First-principles data

compound; space group; system; method; remark; result
a-In-Ga-O (In:Ga = 3:1) containing an H_i defect; -; -; r2SCAN; "a learned potential made the glass; probably too shallow; leaves out levels buried in the valence band; some of its traps are shallow in r2SCAN, and may ionise in a larger cell"; site-to-site spread (SD) of the occupied H Kohn-Sham eigenvalue, charge state -1 0.22 eV
twofold-coordinated N with a dangling bond (bonded to two Si) near Si3N4/Al0.25Ga0.75N interfaces on polar Al0.25Ga0.75N faces; -; 2.4 Å into the amorphous Si3N4 from interface 2, the N face, (000-1), of Al0.25Ga0.75N against Si3N4, total charge 0, reaction: N• + H2 → N-H + H; HSE06; "one path at one site in one model; the released atom ends up bonded, not free; not checked against measurements"; energy barrier from the initial state to the transition state 0.95 eV
aqueous equilibrium [VOF3(H2O)]⁻ + F⁻ ⇌ [VOF4(H2O)]²⁻; -; -; ωB97M-V/SMD//B3LYP-D4 with 12 explicit outer waters; "this method missed its lab check; the method's mean absolute error on like measurements is 1.8 log units"; "log₁₀ K_bind (25 °C) 3.0; standard Gibbs energy of reaction (Δ_rG°) at 25 °C -17.3 kJ/mol"
an O vacancy in amorphous InGaZnO4 (cooled at 3 K/ps); -; mean over sites, Fermi level at the conduction band minimum, against ½O2; HSE06; "a learned potential made the glass; not checked against measurements"; formation energy in charge state +2 3.31 eV
α-cristobalite SiO2(101) with 4.9 Q3 silanols (single Si-OH) per nm²; -; reaction O-H* + SiMe3(OMe) → O-SiMe3* + MeOH (first ligand exchange), cell cross-section 1.63 nm² parallel to the surface; RPBE//r²SCAN+rVV10; not checked against measurements; "energy of adsorption before reaction, with negative values for bound states -0.03 eV; reaction energy after desorption of the gaseous product, relative to the separated reactants -0.04 eV; energy of the adsorbed products relative to the separated reactants, before desorption -0.27 eV; product desorption energy 0.23 eV"
m-HfO2 (001) slab in vacuum (P21/c, 4 cation layers); -; adsorbate-free; r²SCAN+rVV10; not checked against measurements; "cation Bader charge averaged over cation layer 1 on both sides (layer 1 = outermost) 2.59 e; cation Bader charge averaged over cation layer 2 on both sides (layer 1 = outermost) 2.65 e"
gaseous BiMe2(NHMe); -; -; PBE0-D3(BJ); -; "shortest center-to-ligand Bi-C distance 2.243 Å; longest Bi-C bond length, centre to ligand 2.257 Å; interatomic distance between the central bismuth atom and the nitrogen atom of the ligand 2.146 Å; intrinsic atomic orbital charge on the central Bi 0.86 e; QTAIM charge on the central Bi 1.12 e"
bare Ru(0001); -; "reaction [C2H3O2]* + Ru(EtCp)(dmpd) → dmpd* + [C2H3O2]Ru(EtCp)* (Ru(EtCp)(dmpd) = (2,4-dimethylpentadienyl)(ethylcyclopentadienyl)ruthenium) at a full inhibitor layer of acetic acid (bound by AcOH → C2H3O2* + ½ H2; 7.6 per nm²), 1.57 nm² cell, gas at 10 Pa"; transition-state theory on r²SCAN+rVV10; "not checked against measurements; a surface atom is drawn up, over an unknown barrier; from a constrained structure, not a true saddle; with estimated vibrations"; "log₁₀ of the Arrhenius prefactor for the surface reaction starting from the adsorbed state, in s⁻¹, at 250 °C 14.0; log10 of the first-order rate constant for reaction of the adsorbed species, in s⁻¹, at 250 °C -65.5"
gas-phase dissociation TaCl4(NEt2) → TaCl4 + NEt2; -; -; PBE0-D3(BJ)//ωB97X-D3(BJ); not checked against measurements; bond dissociation energy at 0 K 3.22 eV
[Si(C2H2O3)(OH)2(H2O)] in water; -; "trigonal bipyramidal, singlet, ligand bound by 1 alcohol O and 1 carboxyl O; ligand, in any protonation state: glycolate"; B3LYP-D4/C-PCM with 12 explicit outer waters; -; "mean bond length from Si to the ligand's alcohol O 1.676 Å; mean Si–O_carboxyl distance 1.827 Å; average Si–OH bond length 1.663 Å; d_avg(Si–OH₂) 1.819 Å; hydrogen-bond number N_HB (donor: solute, acceptor: outer waters) 4; no. of H-bonds accepted from outer H₂O 5"
H atom transfer from adsorbed CHNH2 to the Si-terminated CoSi2(111) surface, leaving CHNH*; -; -; harmonic transition-state theory on rev-vdW-DF2; this method missed its lab check on barriers; "log10 of the forward rate constant in s⁻¹ at 200 °C 5.9; log10 of the forward rate constant in s⁻¹ at 300 °C 7.4; log10 of the forward rate constant in s⁻¹ at 400 °C 8.4; log10 of the backward rate constant in site⁻¹ s⁻¹ at 300 °C and unit coverages 3.6"
fluorine-passivated β-Ga2O3(010) with 11.6 fluorine atoms per nm²; -; "ligand transfer F* + TiCl4 → Cl* + TiFCl3, which hands Cl to a top Ga atom (originally bonded to 3 F and 2 O; already with 1 Cl in place of as many F), simulation cell with a 1.37 nm² cross-section parallel to the surface"; ωB97M-V//r²SCAN+rVV10; "not checked against measurements; the ligand ends on another atom; the surface is metastable, as it has a lower form"; "ΔE_r from isolated reactants to desorbed products -0.61 eV; E_des of the gaseous product 0.84 eV"
wurtzite-structure (B4) CoO(0001) with 5.7 bridging OH per nm², standing in for the native oxide of cobalt; -; "reaction [C5H7O2]* + Ru(tmm)(CO)3 → [C5H7O2]Ru(tmm)(CO)2* + CO (Ru(tmm)(CO)3 = tricarbonyl(trimethylenemethane)ruthenium) at a full inhibitor layer of acetylacetone (enol) (bound by Hacac + OH* → C5H7O2* + H2O; 2.8 per nm²), supercell area 1.40 nm², p_gas = 10 Pa"; transition-state theory on HSE06-D3(BJ)//r²SCAN+rVV10; "not checked against measurements; from a constrained structure, not a true saddle; other bonds change too; with estimated vibrations"; log10 of the first-order rate constant for reaction of the adsorbed species, in s⁻¹, at 250 °C -33.3
gas-phase reaction MgCp(hmds) → MgCp + hmds; -; hmds: bis(trimethylsilyl)amido; a collision-limit estimate on ωB97M(2)//PBE0-D3(BJ); not checked against measurements; "log10 of an upper bound on the high-pressure rate constant in s⁻¹ at 200 °C -24.2; log10 of an upper bound on the high-pressure rate constant in s⁻¹ at 300 °C -16.5; log10 of an upper bound on the high-pressure rate constant in s⁻¹ at 400 °C -11.2"
clean mixed-dimer InP(001)-(2×4) surface; -; "reaction H2S(g) → SH* + H* (dissociative adsorption; SH goes to the In atom and H to the P atom) at the two atoms of one dimer (bare In and bare P), cell cross-section 2.77 nm² parallel to the surface"; r²SCAN+rVV10; -; "ZPE correction to the activation barrier, relative to the adsorbed state -0.08 eV; ZPE correction to the apparent activation barrier, measured from the separated reactants -0.04 eV; zero-point vibrational energy (ZPVE) correction to the adsorption energy of the reactant before it reacts 0.04 eV; zero-point vibrational energy (ZPVE) correction to the reaction energy of the product relative to the separated reactants 0.04 eV"
bare (110) face of NiAl; -; C atom (bonded to 2 O and C) of intact adsorbed acetic acid, θ = 1.08 nm⁻²; RPBE ΔSCF on r²SCAN+rVV10 geometries; "its lab check passed, but had no case like this; at best metastable, as a reacted form is lower"; C 1s BE (vs. E_F, one-point calibration to experiment) 287.60 eV
solid Zr(C4H9Se)2(C5H5)2 (C4H9Se has SMILES CC(C)(C)[Se-]); -; crystallizing as discrete molecules in P41212, with Z = 4 for the primitive cell; r²SCAN-D4//rev-vdW-DF2; "the same calculation in rev-vdW-DF2 missed its lab check on differences between like compounds; melting and decomposition are ignored; this method overstates metal-organics' vapor pressures, on average over tenfold"; "base-10 logarithm of the vapor pressure in Pa at 25 °C -2.9; base-10 logarithm of the vapor pressure in Pa at 150 °C 3.1; base-10 logarithm of the vapor pressure in Pa at 200 °C 4.6; base-10 logarithm of the vapor pressure in Pa at 250 °C 5.8; subl. temp. (VP = 1 mmHg) 397 K"
180° ferroelectric domain wall lying in the (11-20) plane of wurtzite Al0.833Ga0.167N; -; (11-20) armchair IDB, one 240-site random-alloy cell; HSE06 on r²SCAN+rVV10 geometries; not checked against measurements; "domain wall energy density 303 mJ/m²; mean E_b for domain wall motion by one step, wall kept flat 318 mJ/m²"
Si-O bond breaking by H3PO4(aq) in a cluster model of HSQ (SiH(OH)2-OSiH3); -; 1 M etchant, 3 more waters treated explicitly, associative channel; ωB97M-V/C-PCM//B3LYP-D4; this method missed its lab check; "free energy of activation ΔG_act (25 °C, max. rise from reactants or any prior minimum) 68.1 kJ/mol; log₁₀(k_TST/s⁻¹) per bond (25 °C, [etchant] = 1 M) 0.9"
wurtzite GaN; -; nearest-neighbor Ga_i–As_N pair, charge +3, atom: Ga with 3 N at 1.96 to 1.98 Å, 6 Ga at 2.45 to 2.62 Å and 1 As at 2.46 Å, part of the defect; PBEsol ΔSCF on r²SCAN geometries; such values missed their lab check, which had only other elements; E_B(Ga 2p) − E_B(Ga 2p, perfect crystal) 2.44 eV
transition state of the gas-phase reaction HfCp2Cl2 + HOSiH2OSiH2OH → Hf(OSiH2OSiH2OH)Cp2Cl + HCl; -; "singlet path; path: proton relay through the neighboring OH; second reactant: a molecular model of a pair of neighbouring silanols; surface modeled: silica"; ωB97X-D3(BJ); -; "d(Hf–Cl) of the breaking bond 3.83 Å; Mayer bond order (MBO) of the Hf–Cl bond being broken 0.20; H-O distance (shorter breaking bond) 1.08 Å; H-O Mayer bond order (shorter breaking bond) 0.62; H-O distance (longer breaking bond) 1.15 Å; H-O Mayer bond order (longer breaking bond) 0.52"
diamond cubic Si; Fd-3m; S on Si's site next to interstitial F, charge +1, atom: S with 3 Si at 2.29 to 2.30 Å and 1 F at 2.46 Å, part of the defect; r²SCAN ΔSCF; "such values missed their lab check, which had only other elements; one k-point can split like atoms by about 0.3 eV; less sure, as charge may have moved towards the hole"; "S 2p BE shift referenced to the sulfur-on-silicon defect with charge 0 0.14 eV; S 2p XPS shift due to final-state effects (referenced to sulfur substituting for silicon in the 0 charge state) 0.29 eV"
SiH3CH3 adsorbed on Sc/Si-terminated ScSi(010) (axes c < a < b); -; -; r²SCAN+rVV10//rev-vdW-DF2; the same calculation in rev-vdW-DF2 missed its lab check; "adsorption energy E_ads (negative = bound) -1.18 eV; formation energy relative to CH4(g), SiH4(g) and H2(g) -0.92 eV"
non-crystalline Si3N4; -; reaction Si-N + HF → Si-F + H-N of one molecule with one Si-N bond, one bond chosen for a low-lying TS, d(Si–N) = 1.66 Å, ∠Si–N–Si = 113° and 121° from this bond, 4 N on the attacked Si, 3 Si on the leaving N; PBE0-D3(BJ) on r²SCAN+rVV10 geometries; "a learned potential made the glass; the attacked bond doesn't fully break"; "theoretical gamma-point energy gap of the simulation cell at the TS geometry 5.31 eV; theoretical E_g (supercell, Γ, product state) 5.28 eV"